{"formula": "Sc₆MoAs₂", "sg": "P-62m, no. 189", "case": "(10-10)-oriented surface, 6.3 Å slab", "xc": "PBEsol+DMFT", "largest lasting moment of a d shell in the paramagnet [μB]": 0.068, "largest instantaneous moment of a d shell [μB]": 1.766, "mass enhancement of the quasiparticles": 1.008}
{"formula": "KCu₂NbSe₄", "sg": "Pm, no. 6", "case": "cadmium atom occupying a copper lattice site (Cd_Cu) (site 2 of 2), 1 in every 8 substituted", "xc": "r²SCAN50", "calculated gap between filled and empty levels [eV]": 3.592, "net spin moment of the cell [μB]": 1, "largest spin moment on one atom [μB]": 0.673}